Compound; Space group; Functional; Result; measured
Co2P; P4/nmm, no. 129; r²SCAN; "crystallographic density D_x 7.61 g cm⁻³; crystal binding energy relative to isolated atoms 4.64 eV atom⁻¹; density of states at the Fermi level 0.351 per eV per atom"; Co2P (Pnma): density 7.55 g/cm³ (theoretical density)
BaB2S; P4/mmm, no. 123; r²SCAN+rVV10; "crystallographic density D_x 4.18 g cm⁻³; energy relative to competing phases 36 meV atom⁻¹; crystal binding energy relative to isolated atoms 5.70 eV atom⁻¹"; -
MoCrAl3Si; Pc; GGA-PBEsol; "crystallographic density D_x 5.11 g cm⁻³; density of states at the Fermi level 0.59 per eV per atom"; -
CaGeO3 wollastonite; -; r²SCAN; "crystallographic density D_x 3.69 g cm⁻³; energy relative to competing phases 12 meV atom⁻¹; crystal binding energy relative to isolated atoms 5.42 eV atom⁻¹"; density 3.75 g/cm³ (wollastonite type)
Hg3MoTe2; P-6m2, no. 187; r²SCAN; "crystallographic density D_x 9.33 g cm⁻³; crystal binding energy relative to isolated atoms 2.07 eV atom⁻¹"; -
Ag3Al2O4; P-3m1, no. 164; r²SCAN; "crystallographic density D_x 6.96 g cm⁻³; crystal binding energy relative to isolated atoms 4.94 eV atom⁻¹; density of states at the Fermi level 0.132 per eV per atom"; -
Fe2Ni7; P-31m, no. 162; r²SCAN; "crystallographic density D_x 8.91 g cm⁻³; energy relative to competing phases 79 meV atom⁻¹; crystal binding energy relative to isolated atoms 4.69 eV atom⁻¹; density of states at the Fermi level 0.78 per eV per atom"; -
DyZnAsO; R-3m, no. 166; r²SCANh; "crystallographic density D_x 7.67 g cm⁻³; energy relative to competing phases 14 meV atom⁻¹"; -
K2SeO3; P-3m1, no. 164; r²SCAN; "crystallographic density D_x 2.97 g cm⁻³; energy relative to competing phases 7 meV atom⁻¹; crystal binding energy relative to isolated atoms 3.72 eV atom⁻¹"; K2SeO3 (phase not stated): density 2.851 g/cm³
Al2Zr2Ti2Se4S7; P-3m1, no. 164; vdW-DF3-opt2; "crystallographic density D_x 4.01 g cm⁻³; energy relative to competing phases 20 meV atom⁻¹; density of states at the Fermi level 0.09 per eV per atom"; -
NaGeSiN3; Cc, no. 9; r²SCAN+rVV10; "crystallographic density D_x 4.07 g cm⁻³; energy relative to competing phases 3 meV atom⁻¹; crystal binding energy relative to isolated atoms 4.90 eV atom⁻¹"; -
KSc4ZrOsIr3Au2; P4mm; GGA-PBEsol; "crystallographic density D_x 11.10 g cm⁻³; energy relative to competing phases 76 meV atom⁻¹; density of states at the Fermi level 0.34 per eV per atom"; -